Relaxed structures from a DFT study of a vacancy of O next to interstitial H in HfSiO4 (I41/amd)

They can include metastable forms, forms that only their symmetry keeps from distorting, and reference structures, such as a clean host or a free molecule. Many lattices were held, and may come from another functional. Learned potentials proposed many of the starting structures, and made any amorphous part.

A supercell with the defect (1 H, 16 Hf, 63 O and 16 Si atoms, charge -2, net moment 1 μB), relaxed in r2SCAN:
96
Lattice="-6.5812 -6.5812 -5.9708 -6.5812 6.5812 5.9708 -6.5812 6.5812 -5.9708" pbc="T T T"
O -13.145 0.408 -10.748
Si -13.158 1.64 -9.697
O -14.383 1.638 -8.632
O -11.949 1.649 -8.616
Hf -9.875 1.649 -8.218
O -9.857 -2.856 -7.804
O -9.887 -0.434 -7.789
O -16.451 3.717 -7.786
O -9.868 3.73 -7.791
O -13.181 3.722 -7.162
Si -9.879 -1.651 -6.715
Hf -13.164 1.655 -6.681
Si -9.878 4.942 -6.714
Si -16.474 4.962 -6.734
O -8.652 1.631 -6.322
O -11.073 1.669 -6.336
O -11.103 4.951 -5.655
O -11.092 -1.663 -5.638
O -8.666 -1.645 -5.641
O -17.688 4.936 -5.649
O -8.686 4.913 -5.614
O -15.263 4.973 -5.647
Hf -6.593 -1.653 -5.227
Si -9.871 1.647 -5.245
Hf -13.178 4.933 -5.239
Hf -6.61 4.915 -5.209
O -13.213 2.884 -4.871
O -6.578 -3.716 -4.785
O -6.584 0.426 -4.808
O -13.11 0.462 -4.814
O -6.583 2.844 -4.809
O -13.106 7.004 -4.792
O -9.891 0.397 -4.219
O -9.846 2.889 -4.214
O -9.87 7.012 -4.158
O -16.484 7.017 -4.13
Hf -9.882 -1.634 -3.721
Si -6.584 1.637 -3.7
Si -12.823 1.728 -3.682
Hf -16.461 4.947 -3.739
Hf -9.89 4.92 -3.729
Si -13.142 8.233 -3.741
O -7.8 -1.645 -3.326
O -5.365 -1.629 -3.313
O -14.394 4.946 -3.314
O -11.97 4.932 -3.326
O -7.805 4.933 -3.302
O -5.369 4.921 -3.307
O -14.195 1.645 -2.658
O -5.299 1.643 -2.694
O -14.373 8.22 -2.674
O -7.766 1.648 -2.614
O -11.94 8.216 -2.637
Hf -10.446 1.645 -2.407
Hf -3.203 1.648 -2.254
Si -6.589 -1.636 -2.247
H -12.015 0.684 -2.181
Si -13.177 4.925 -2.239
Si -6.586 4.937 -2.23
Hf -9.866 8.223 -2.245
O -9.897 -0.431 -1.855
O -9.97 3.721 -1.856
O -3.267 -0.43 -1.828
O -9.876 6.148 -1.824
O -6.575 -0.438 -1.16
O -13.162 6.154 -1.173
O -6.589 6.162 -1.166
O -13.168 10.255 -1.174
O -6.564 3.742 -1.144
O -13.196 3.752 -1.12
Hf -13.121 1.612 -0.767
Hf -6.618 1.655 -0.777
Si -9.895 4.912 -0.764
Hf -13.157 8.21 -0.735
O -4.496 1.648 -0.358
O -8.664 8.214 -0.358
O -11.073 1.679 -0.285
O -2.076 1.654 -0.348
O -11.079 8.221 -0.308
O -8.54 1.659 -0.158
O -8.67 4.909 0.309
O -11.091 4.951 0.339
Si -3.296 1.647 0.728
Si -9.845 8.226 0.747
Si -9.831 1.657 0.751
Hf -6.584 4.976 0.757
O -6.515 2.892 1.193
O -3.29 2.858 1.82
O -9.813 7.013 1.823
O -9.818 9.447 1.816
O -9.893 2.866 1.85
Hf -9.876 4.933 2.233
O -7.808 4.922 2.642
O -5.384 4.947 2.689
Si -6.619 4.913 3.748
O -6.756 6.052 4.896

A supercell with the defect (1 H, 16 Hf, 63 O and 16 Si atoms, charge -2, net moment 1 μB), relaxed in HSE06:
96
Lattice="-6.5812 -6.5812 -5.9708 -6.5812 6.5812 5.9708 -6.5812 6.5812 -5.9708" pbc="T T T"
O -13.147 0.411 -10.75
Si -13.159 1.641 -9.697
O -14.382 1.639 -8.631
O -11.952 1.649 -8.615
Hf -9.876 1.648 -8.217
O -9.855 -2.854 -7.805
O -9.886 -0.437 -7.791
O -16.452 3.72 -7.789
O -9.868 3.732 -7.793
O -13.18 3.726 -7.162
Si -9.878 -1.652 -6.715
Hf -13.167 1.655 -6.683
Si -9.877 4.941 -6.714
Si -16.475 4.96 -6.734
O -8.657 1.634 -6.32
O -11.073 1.667 -6.339
O -11.1 4.95 -5.653
O -11.089 -1.663 -5.637
O -8.668 -1.644 -5.639
O -17.684 4.933 -5.644
O -8.687 4.91 -5.612
O -15.265 4.972 -5.647
Hf -6.593 -1.652 -5.227
Si -9.876 1.647 -5.244
Hf -13.177 4.933 -5.241
Hf -6.609 4.915 -5.21
O -13.212 2.882 -4.879
O -6.579 -3.717 -4.785
O -6.579 0.43 -4.812
O -13.119 0.464 -4.824
O -6.578 2.843 -4.813
O -13.108 7.005 -4.792
O -9.897 0.4 -4.216
O -9.859 2.886 -4.21
O -9.871 7.015 -4.156
O -16.481 7.019 -4.126
Hf -9.883 -1.631 -3.72
Si -6.57 1.638 -3.704
Si -12.831 1.726 -3.692
Hf -16.459 4.946 -3.738
Hf -9.89 4.918 -3.728
Si -13.144 8.233 -3.741
O -7.799 -1.64 -3.328
O -5.368 -1.628 -3.316
O -14.391 4.943 -3.316
O -11.972 4.93 -3.329
O -7.802 4.931 -3.305
O -5.371 4.921 -3.309
O -14.187 1.648 -2.653
O -5.288 1.643 -2.697
O -14.371 8.22 -2.67
O -7.743 1.65 -2.612
O -11.944 8.216 -2.636
Hf -10.467 1.646 -2.407
Hf -3.205 1.648 -2.252
Si -6.589 -1.634 -2.248
H -12.021 0.682 -2.162
Si -13.176 4.924 -2.239
Si -6.585 4.937 -2.232
Hf -9.867 8.223 -2.245
O -9.908 -0.436 -1.857
O -9.974 3.726 -1.858
O -3.266 -0.433 -1.828
O -9.875 6.146 -1.826
O -6.574 -0.44 -1.158
O -13.162 6.151 -1.172
O -6.589 6.159 -1.166
O -13.167 10.257 -1.174
O -6.563 3.744 -1.143
O -13.192 3.754 -1.118
Hf -13.121 1.613 -0.764
Hf -6.622 1.655 -0.779
Si -9.896 4.913 -0.764
Hf -13.158 8.21 -0.736
O -4.494 1.649 -0.359
O -8.668 8.216 -0.362
O -11.07 1.679 -0.283
O -2.079 1.654 -0.35
O -11.077 8.221 -0.311
O -8.537 1.658 -0.154
O -8.673 4.908 0.31
O -11.088 4.951 0.342
Si -3.298 1.648 0.728
Si -9.846 8.226 0.747
Si -9.829 1.656 0.754
Hf -6.583 4.975 0.755
O -6.518 2.891 1.194
O -3.292 2.856 1.822
O -9.811 7.015 1.824
O -9.816 9.444 1.818
O -9.892 2.863 1.854
Hf -9.876 4.933 2.233
O -7.807 4.925 2.641
O -5.388 4.95 2.685
Si -6.619 4.914 3.748
O -6.75 6.048 4.9

A supercell with the defect (1 H, 16 Hf, 63 O and 16 Si atoms, charge -2, net moment 1 μB), relaxed in PBEsol:
96
Lattice="-6.5812 -6.5812 -5.9708 -6.5812 6.5812 5.9708 -6.5812 6.5812 -5.9708" pbc="T T T"
O -13.144 0.406 -10.757
Si -13.159 1.641 -9.695
O -14.387 1.638 -8.622
O -11.949 1.651 -8.604
Hf -9.878 1.648 -8.218
O -9.854 -2.859 -7.815
O -9.888 -0.432 -7.8
O -16.449 3.717 -7.796
O -9.865 3.727 -7.802
O -13.181 3.721 -7.151
Si -9.877 -1.652 -6.716
Hf -13.168 1.656 -6.676
Si -9.875 4.943 -6.715
Si -16.474 4.964 -6.734
O -8.657 1.629 -6.331
O -11.079 1.671 -6.344
O -11.092 -1.664 -5.629
O -8.662 -1.648 -5.632
O -17.688 4.932 -5.638
O -11.102 4.949 -5.646
O -8.68 4.915 -5.606
O -15.26 4.975 -5.639
Hf -6.591 -1.651 -5.225
Si -9.879 1.647 -5.242
Hf -13.177 4.93 -5.239
Hf -6.608 4.913 -5.207
O -13.214 2.885 -4.875
O -6.577 -3.714 -4.794
O -6.591 0.425 -4.815
O -13.107 0.462 -4.816
O -6.591 2.845 -4.816
O -13.105 7.003 -4.803
O -9.882 0.392 -4.207
O -9.832 2.893 -4.203
O -16.491 7.015 -4.125
O -9.87 7.009 -4.148
Hf -9.881 -1.638 -3.724
Si -6.596 1.637 -3.696
Si -12.797 1.734 -3.671
Hf -16.46 4.948 -3.739
Hf -9.889 4.921 -3.73
Si -13.144 8.235 -3.742
O -7.802 -1.644 -3.334
O -5.362 -1.628 -3.322
O -14.395 4.946 -3.323
O -11.965 4.93 -3.337
O -7.807 4.935 -3.31
O -5.366 4.92 -3.316
O -14.195 1.644 -2.65
O -5.307 1.643 -2.68
O -14.378 8.221 -2.665
O -7.787 1.648 -2.603
O -11.941 8.217 -2.628
Hf -10.416 1.643 -2.409
Hf -3.197 1.649 -2.259
Si -6.588 -1.634 -2.246
H -12.018 0.684 -2.196
Si -13.174 4.919 -2.239
Si -6.585 4.939 -2.229
Hf -9.869 8.222 -2.244
O -9.9 -0.424 -1.863
O -9.968 3.712 -1.865
O -3.265 -0.427 -1.838
O -9.875 6.147 -1.833
O -6.573 -0.434 -1.15
O -13.159 6.152 -1.164
O -6.588 6.166 -1.155
O -13.165 10.257 -1.163
O -13.192 3.745 -1.11
O -6.562 3.74 -1.135
Hf -13.127 1.612 -0.764
Hf -6.613 1.656 -0.773
Si -9.893 4.908 -0.764
Hf -13.163 8.209 -0.735
O -4.495 1.647 -0.37
O -2.071 1.654 -0.356
O -8.667 8.213 -0.367
O -11.078 1.68 -0.307
O -11.087 8.221 -0.319
O -8.538 1.658 -0.168
O -8.666 4.907 0.319
O -11.091 4.951 0.348
Si -3.296 1.647 0.727
Si -9.836 1.657 0.747
Si -9.851 8.226 0.746
Hf -6.582 4.983 0.757
O -6.513 2.896 1.182
O -3.292 2.859 1.83
O -9.817 7.011 1.832
O -9.822 9.449 1.825
O -9.9 2.868 1.856
Hf -9.875 4.933 2.233
O -7.808 4.924 2.634
O -5.378 4.948 2.679
Si -6.614 4.917 3.748
O -6.748 6.059 4.905

A supercell with the defect (1 H, 16 Hf, 63 O and 16 Si atoms, charge -2, net moment 1 μB), relaxed in RPBE:
96
Lattice="-6.5812 -6.5812 -5.9708 -6.5812 6.5812 5.9708 -6.5812 6.5812 -5.9708" pbc="T T T"
O -13.142 0.402 -10.748
Si -13.159 1.64 -9.696
O -14.391 1.637 -8.632
O -11.946 1.651 -8.613
Hf -9.877 1.649 -8.219
O -9.856 -2.862 -7.806
O -9.889 -0.428 -7.789
O -16.448 3.714 -7.784
O -9.863 3.724 -7.793
O -13.182 3.716 -7.159
Si -9.878 -1.652 -6.716
Hf -13.166 1.656 -6.671
Si -9.875 4.942 -6.714
Si -16.471 4.966 -6.735
O -8.652 1.629 -6.323
O -11.081 1.675 -6.333
O -17.693 4.937 -5.651
O -11.107 4.948 -5.656
O -11.095 -1.666 -5.638
O -8.658 -1.649 -5.643
O -8.678 4.913 -5.613
O -15.256 4.975 -5.646
Hf -6.591 -1.653 -5.225
Si -9.876 1.648 -5.242
Hf -13.177 4.93 -5.238
Hf -6.608 4.914 -5.207
O -13.215 2.887 -4.859
O -6.576 -3.711 -4.786
O -6.594 0.42 -4.804
O -13.1 0.459 -4.799
O -6.593 2.848 -4.804
O -13.105 7 -4.794
O -9.878 0.389 -4.218
O -9.826 2.895 -4.211
O -9.871 7.006 -4.16
O -16.493 7.012 -4.137
Hf -9.879 -1.637 -3.722
Si -6.603 1.636 -3.694
Si -12.788 1.735 -3.663
Hf -16.461 4.948 -3.74
Hf -9.888 4.922 -3.728
Si -13.144 8.235 -3.743
O -7.805 -1.648 -3.325
O -5.357 -1.629 -3.311
O -14.398 4.949 -3.312
O -11.961 4.929 -3.325
O -7.81 4.939 -3.298
O -5.363 4.919 -3.306
O -14.198 1.645 -2.662
O -5.309 1.642 -2.69
O -14.382 8.22 -2.677
O -7.803 1.649 -2.614
O -11.937 8.215 -2.637
Hf -10.425 1.644 -2.41
Hf -3.196 1.649 -2.258
Si -6.588 -1.636 -2.246
H -12.017 0.671 -2.21
Si -13.174 4.92 -2.238
Si -6.584 4.94 -2.228
Hf -9.868 8.223 -2.244
O -9.882 -0.416 -1.852
O -9.958 3.706 -1.852
O -3.265 -0.423 -1.827
O -9.876 6.151 -1.823
O -6.575 -0.431 -1.161
O -13.158 6.156 -1.173
O -6.586 6.17 -1.163
O -13.165 10.252 -1.172
O -13.192 3.74 -1.121
O -6.563 3.737 -1.145
Hf -13.124 1.61 -0.774
Hf -6.618 1.656 -0.778
Si -9.891 4.908 -0.764
Hf -13.162 8.208 -0.733
O -4.5 1.648 -0.362
O -8.662 8.21 -0.356
O -11.084 1.678 -0.298
O -2.067 1.658 -0.346
O -11.089 8.222 -0.306
O -8.545 1.66 -0.171
O -8.66 4.908 0.31
O -11.093 4.954 0.339
Si -3.297 1.647 0.726
Si -9.838 1.656 0.744
Si -9.85 8.226 0.747
Hf -6.581 4.984 0.76
O -6.512 2.899 1.191
O -9.902 2.871 1.843
O -3.293 2.862 1.821
O -9.813 7.007 1.824
O -9.82 9.453 1.815
Hf -9.874 4.933 2.233
O -7.81 4.921 2.642
O -5.372 4.947 2.694
Si -6.615 4.916 3.75
O -6.761 6.061 4.896
